We ran HSE06 on a Pb-on-Mo substitution (PbMo) in Mo₃Ni [Pm3̄n] (site fraction 1/24) (remark: doubtful: it includes the strain energy of another functional's geometry) and found that its substitution energy is 1.7 eV.